| Compound | Space group | Method | Cell volume per atom [A^3/atom] |
|---|---|---|---|
| PbMnSi2O6 | C2 | r2SCAN+U | 13 |